ordered Mg0.125Zn0.875Se in F-43m, Pt-on-Zn substitution, chemically ordered alloy, 4b site, 4 Se neighbors, mean bond length 2.47 Å
functional: HSE06 hybrid DFT
zero-phonon line for hole capture in charge state -1: 1.63 eV
Franck-Condon shift d_FC for capture of a hole by a center of charge -1: 0.22 eV
average phonon energy for hole capture in charge state -1: 23 meV
lower limit of the Huang-Rhys parameter for hole capture at q = -1: 9.8
crossing-point barrier for nonradiative multiphonon hole capture by the center in charge state -1: 2.23 eV
PL band maximum ħω_max for radiative capture of a VBM hole in charge state -1: 1.41 eV

Cl-for-H exchanged 4H-SiC(000-1) (6.1 per nm²) starting from one H on every top C, removal of one surface atom as SiCl4(g), A = 0.98 nm² per surface cell
functional: RPBE//r2SCAN+rVV10
remark: not checked against measurements; an upper bound; on the hexagonally stacked one of this polytype's two terraces
ΔE_removal at the most favorable site found, with any ligands drawn from the surface: 1.11 eV